DFT results

crystal	space group	case	theory	density of states within about 0.2 eV of the Fermi level [states/eV per atom]
Nb3TiC2Ge2	P3m1, No. 156	(11-20) surface plane, 7.9 Å thin film	DFT-HSE06	0.378